Mg1 O1, Hg(Mg), charge +1, spin 1/2, about D4h symmetry, nucleus: Mg with 6 O at 2.06 to 2.14 Å, 3.03 Å from the atom with the most spin, mean of 4 alike | PBEsol on HSE06 geometries | quadrupole coupling eQVzz/h of ²⁵Mg: 1.73 MHz | net spin on the atom (in its Voronoi cell): -0.002 electrons